Simulation summary

Q: What does DFT-PBEsol give for a thin film exposing the (112̄0) face of SrRbCO₃F (thickness t ≈ 8 Å)?
A: The lattice parameter along the a axis is 4.761 Å, the unit-cell parameter b is 9.130 Å, the average distance from each atom to its closest neighbor is 1.836 Å and the vertical height h between the lowest and highest atoms is 7.390 Å.

Task: estimate the DFT-PBEsol result for antimony substituting for germanium (site 1 of 2) in Si₈C₅Ge₃ in P4̄ (sublattice concentration 1/6).
Answer: lattice parameter along the a axis 4.862 Å, lattice constant c 9.399 Å, mean dopant-site bond length (CN = 4) 2.459 Å and relative change in mean atomic volume 1.261 %